First-principles data

With DFT (LDA), we obtain for ordered Ta$_{0.5}$Nb$_{0.5}$As (space group #7) a mixing enthalpy with respect to I41md NbAs and I41md TaAs of -1.661 meV per atom.